Computed values

Within DFT-PBEsol, L11 CuPt [R-3m] (on the lattice of NiPt) is found to have a mean NN distance of 2.602 Å and a ⟨dNN⟩ (Cu site, 12-fold coordination) of 2.640 Å.

SnSi4 [R3m] (+1.5% biaxial strain in the (0001) plane, other dimensions held) was studied in DFT-PBEsol, where its mean NN distance equals 2.410 Å, its shortest Sn–neighbor distance in the first coordination shell equals 2.535 Å and its longest center-to-vertex distance in the Sn coordination polyhedron equals 2.607 Å.

Within DFT (r2SCAN), K6ZnSe4 [P6_3mc] ((0001)-plane biaxial strain: +1.5%, cell clamped out of plane) is found to have a mean NN distance of 2.961 Å, a shortest Se–neighbor distance in the first coordination shell of 2.542 Å and a longest center-to-vertex distance in the Se coordination polyhedron of 2.552 Å.

Within PBE+D3(BJ), W2Mo2S5Se3 [Pm] (uniaxial strain ∥ [100]: +2.4%, transverse dimensions constant) is found to have a mean NN distance of 2.440 Å, a shortest Mo–neighbor distance in the first coordination shell of 2.404 Å and a longest center-to-vertex distance in the Mo coordination polyhedron of 2.552 Å.